Crystal  Functional  Remark  Work of separation to the crystal's plain, relaxed faces [J/m²]
Σ41 (540)[001] symmetric tilt grain boundary in CsCl-type RhAl  r2SCAN  not checked against measurements; a lower structure may exist  2.87
Σ11 (332)[1-10] symmetric tilt grain boundary in rock-salt HfN  r2SCAN  not checked against measurements; may depend on the cell's size  3.38